First-principles data

formula & space group & system & theory & remark & result \\
\hline
4H-SiC & P63mc & B on C's site next to interstitial O, 4H polytype, charge +2, spin 1/2, on the quasi-cubic site of C, about Cs symmetry, nucleus: Si with 4 C at 1.85 to 1.89 Å, 4.46 Å from the atom with the most spin, mean of 2 alike & r2SCAN on HSE06 geometries & - & spin-up minus spin-down electron count in the atom's Voronoi cell 0.010 electrons \\
polar orthorhombic HfO$_{2}$ & Pca2$_{1}$ & V$_\text{O}$-C$_\text{O}$, charge -1, spin 1/2, on the O site with 3 Hf at a mean 2.10 Å and the O site with 4 Hf at a mean 2.18 Å, about C1 symmetry, nucleus: Hf with 6 O at 2.09 to 2.21 Å, with the most spin & HSE06 & this charge is never the stable one; the electron may be partly the host's own & spin-up minus spin-down electron count in the atom's Voronoi cell 0.323 electrons; integrated s spin density inside the atomic PAW sphere 0.008 electrons; PAW-sphere p spin population of the atom 0.010 electrons; d-projected spin magnetization within the atom's PAW sphere 0.111 electrons \\
tetragonal rutile SnO$_{2}$ & - & O$_\text{i}$ center, charge +1, spin 1/2, about C1 symmetry, nucleus: Sn with 6 O at 2.06 to 2.07 Å, 4.27 Å from the atom with the most spin & r2SCAN on HSE06 geometries & - & spin-up minus spin-down electron count in the atom's Voronoi cell 0.000 electrons \\
zircon-type HfSiO$_{4}$ & - & V$_\text{O}$-V$_\text{O}$, charge +1, spin 1/2, about C2v symmetry, nucleus: Si with 2 O at 1.66 Å, with the most spin & DD-PBE0 on HSE06 geometries & - & spin-up minus spin-down electron count in the atom's Voronoi cell 0.408 electrons \\
c-Si & - & Cu$_\text{Si}$ center, charge +1, spin 1, about C3v symmetry, nucleus: Si with 3 Si at 2.35 to 2.36 Å and 1 Cu at 2.42 Å, 2.42 Å from the atom with the most spin & DD-PBE0 on HSE06 geometries & the ground state is unsure & spin-up minus spin-down electron count in the atom's Voronoi cell 0.050 electrons \\
InGaZnO$_{4}$ & P2/m & Cr$_\text{Ga}$ center, Ga and Zn ordered in rows, charge 0, spin 3/2, about Cs symmetry, nucleus: Cr with 5 O at 1.90 to 2.04 Å, part of the defect and with the most spin & DD-PBE0 on HSE06 geometries & - & spin-up minus spin-down electron count in the atom's Voronoi cell 2.814 electrons \\
beta-Si$_{3}$N$_{4}$ & P6$_{3}$/m & Y$_\text{Si}$ center, charge -2, spin 1/2, about Cs symmetry, nucleus: Y with 5 N at 2.11 to 2.75 Å, part of the defect and with the most spin & HSE06 & this charge is never the stable one & spin-up minus spin-down electron count in the atom's Voronoi cell 0.237 electrons; integrated s spin density inside the atomic PAW sphere 0.007 electrons; PAW-sphere p spin population of the atom 0.043 electrons; d-projected spin magnetization within the atom's PAW sphere 0.208 electrons; f component of the site's PAW-sphere spin magnetisation 0.010 electrons \\
ordered Hf$_{0.5}$Zr$_{0.5}$O$_{2}$ & Pc & Fe$_\text{Hf}$ center, polar orthorhombic phase, Hf and Zr in alternate (001) planes, charge 0, spin 3, about C1 symmetry, nucleus: Zr with 7 O at 2.02 to 2.29 Å, 3.69 Å from the atom with the most spin & HSE06 & a lower, rearranged state exists & spin-up minus spin-down electron count in the atom's Voronoi cell 0.007 electrons; integrated s spin density inside the atomic PAW sphere 0.002 electrons; PAW-sphere p spin population of the atom 0.001 electrons; d-projected spin magnetization within the atom's PAW sphere 0.004 electrons \\